Formula  Space group  Case  Theory  Remark  Result  experiment
CdGeN2  #122  -  vdW-DF3-opt1  -  formation energy from the elements -0.10 eV/atom  -
Rh3P3I4Cl2  #8  -  r2SCAN+D3(BJ)  -  mean Cl NN distance 2.297 Å; mean I NN distance 2.597 Å  -
Mg4Mn3RuAl4  #71  -  PBEsol  -  volume 18.1 Å³/atom  -
CaTe  #194  +1% uniaxial deformation along [1-100]  r²SCAN  -  a-axis length 4.490 Å; c lattice constant 7.636 Å; ρ_calc 4.205 g cm⁻³; mean nearest-neighbor separation 3.209 Å; minimum first-shell distance around Te 3.209 Å; longest Te bond length in the first coordination shell 3.219 Å  unstrained CaTe (B1, Fm-3m): density 4.33 g/cm³
CsKAuBi  Ama2  -  PBEsol  -  formation energy from the elements -0.39 eV/atom  -
PbMgSSe  P-4m2  -  AM05  -  electron effective mass 0.48 mₑ  -
Mg3Hf2ZrIr3Al3  Imm2  -  r²SCAN  doubtful  directionally averaged hole effective mass (harmonic mean) 0.613 mₑ  -
Co3Si  #194  -2.4% uniaxial deformation along [0001]  PBEsol+DMFT  -  largest paramagnetic-state d-shell local moment at long times 0.261 μ_B; largest instantaneous d-shell magnetic moment 1.428 μ_B; quasiparticle mass enhancement 1.523  -
Si2Te5  C2/m  -  WC  -  near-Fermi-level density of states (DOS, window half-width ≈ 0.2 eV) 0.235 states/eV per atom  -
AlTaO4  #216  -  PBEsol  -  min. optical phonon freq. at Γ (imag. as negative) 54.40 cm^-1; average ε∞ 2.229; directionally averaged long-wavelength refractive index 1.493; birefringence Δn (ne − no) 0.000  -
HgZn3Se2Te2  #8  -  GLLB-SC  -  electron effective mass 0.06 mₑ  -
La3YNi4  #8  -  MACE-MPA-0 (machine-learned potential)  -  transverse acoustic velocity vT in polycrystalline form 1.456 km/s; ΘD (elastic) 174.0 K  -
CuSn4  Ccce  -2% uniaxial strain along [010]  r²SCAN  -  near-Fermi-level density of states (DOS, window half-width ≈ 0.2 eV) 0.404 states/eV per atom; uniaxial tensile stress (negative in compression) -1.887 GPa  -
Cu2PS4  #121  +2.4% (001) biaxial strain, out-of-plane dimension fixed  r2SCAN+D3(BJ)-ATM  -  calculated energy band gap 0.00 eV  -
Sr3In  P4/mmm  -  N12-SX  -  calculated energy band gap 0.00 eV  -
NaZn2AlTe4  #121  -  optPBE-vdW  -  formation energy from the elements -0.56 eV/atom  -
Mg2VTaN4  #10  -  PBEsol  -  min. optical phonon freq. at Γ (imag. as negative) 137.9 cm^-1  -
TaZnGaMg  #119  -  MACE-MPA-0 (machine-learned potential)  -  volume 16.6 Å³/atom  -
IrPt2  #164  -  HSE06  without LO-TO splitting  highest Γ-point phonon frequency 171 cm^-1  -
double perovskite Ba2YSbO6  -  -  r²SCAN  -  volume 15.0 Å³/atom  -
Ca2BiSb2  Immm  -2.4% biaxial strain in the (100) plane  HSE06  -  volume 29.7 Å³/atom  -
C15 LaNi2  #227  -  r²SCAN  -  calculated energy band gap 0.00 eV  LaNi2 (phase not stated): band gap 0 eV (a metal, no gap)
Fr2KAsH2F4  I4/mmm  -  MS-PBEl  -  volume 21.6 Å³/atom  -
Mg2ScSn  P4/mmm  at 2 GPa  LDA  -  min. optical phonon freq. at Γ (imag. as negative) 155.5 cm^-1  -
Rb4TeSeS4  #8  -  SevenNet-l3i5 (machine-learned potential)  -  min. optical phonon freq. at Γ (imag. as negative) 25.67 cm^-1  -
HfIrGa  F-43m  -  PBEsol  -  volume 19.0 Å³/atom  -
Ta2NbRu6Pt3  #12  pressurized to 2 GPa  PBEsol  -  min. optical phonon freq. at Γ (imag. as negative) 97.99 cm^-1  -
Al2AsSb  #160  -1% uniaxial deformation along [11-20]  r²SCAN  without LO-TO splitting  highest Γ-point phonon frequency 362 cm^-1  -
TaNbN2  P-62m  -  r²SCAN  -  a-axis length 5.100 Å; c lattice constant 5.762 Å; ρ_calc 11.59 g cm⁻³; mean nearest-neighbor separation 2.227 Å  -
Ir2RhAl3  #65  -  r²SCAN  -  volume 13.3 Å³/atom  -
B20 RuGe  -  -1% uniaxial deformation along [111]  PET-OMat-S (machine-learned potential)  without LO-TO splitting  highest Γ-point phonon frequency 292 cm^-1  -
La2NiZn  #38  pressurized to 3 GPa  HSE06  without LO-TO splitting  highest Γ-point phonon frequency 189 cm^-1  -